Calculated properties

| crystal | space group | case | functional | result |
|---|---|---|---|---|
| Sc2BiSe | R-3m | (10-11) surface, ending in half a plane of Se over Sc | r2SCAN meta-GGA | work function φ 3.90 eV |
| scandium aluminum nitride ScAl7N8 | Cm | (001)-oriented surface, outermost layer ScAlN2, subsurface Al2N2, from the bulk band edges | r2SCAN meta-GGA | ionization energy 4.64 eV |
| diamond (carbon) | - | Be-As pair (Be_C–As_C) | HSE06 hybrid DFT | E_bind (Fermi energy at the valence band edge, > 0 is attractive) 2.65 eV; E_bind (Fermi energy at mid-gap, > 0 is attractive) 2.33 eV; E_bind (Fermi energy at the conduction band edge, > 0 is attractive) 2.13 eV; E_bind (neutral pair from neutral constituents, > 0 is attractive) 6.22 eV |
| Hg(OH)F (mercury(II) hydroxide fluoride) | P212121 | (001)-oriented surface, outermost layer OHF, subsurface Hg | r2SCAN meta-GGA | surface energy σ 0.46 J/m^2 |
| Sr6ScAl(BO3)6 | R-3 | vacant B site | r2SCAN with HSE06 band edges | zero-phonon line (ZPL) for electron capture at q = -2 3.61 eV; lattice relaxation energy for electron capture by the -2 charge state 1.39 eV; avg. phonon energy (e⁻ capture at q = -2) 53 meV; lower bound to the Huang-Rhys S factor for electron capture at a centre in charge state -2 26.1; classical energy barrier to non-radiative electron capture by the defect in charge state -2 0.88 eV; emission maximum assuming radiative electron capture by a center of charge -2 2.21 eV |
| BaFe4InO7 | P21 | (001) surface, ending in Fe over O, from the bulk band edges | r2SCAN+U | electron affinity χ 3.88 eV |
| La2Sn2O7 (lanthanum stannate) | Fd-3m | paired La-on-Sn and Sn-on-La antisites, charge: 0 | r2SCAN meta-GGA | energy cost of swapping two nearby atoms 3.29 eV |
| Ag3NbSe2S2 | Cmm2 | (111) surface, ending in Ag (out of Ag2Se) over S, from the bulk band edges | r2SCAN+rVV10 | electron affinity χ 3.13 eV |